formula	space group	system	functional	result
W7Ag	Cmmm	(100) surface, 7.9 Å film	vdW-DF3-opt2	work function Φ 4.5 eV
Pt6AuSn	P4/mmm	point defect Cu_{Au}, 1 in 4	PBEsol	energy of substitution -0.5 eV